Simulation summary

[DFT (r2SCAN)] Cu substituting for Si at the coincidence interface of Si-terminated CoSi2(111) with Ru(0001), one solute atom per 0.86 nm², matched at 7:13 surface cells, rotated by 5.2°, Ru strained by 2% and 2% (remark: not checked against measurements; an idealized interface, with no sites tried inside the Ru; the conductor would break within itself first): free-surface segregation energy from a substitutional site in bulk CoSi2, solute on the Ru fracture surface (negative if bound) = 0.98 eV
[DFT (r2SCAN)] Al substituting for Co at the coincidence interface of Si-terminated CoSi2(111) with bcc Ta(110), areal solute density 1/1.22 nm⁻², commensurate 5:8 surface cells, θ = 24.7°, ε(Ta) = 0.5%, -1.5% (remark: not checked against measurements; an idealized interface, with no sites tried inside the Ta; the conductor would break within itself first): ΔEFS of a substitutional solute, bulk CoSi2 site to CoSi2 fracture surface (negative if bound) = -1.82 eV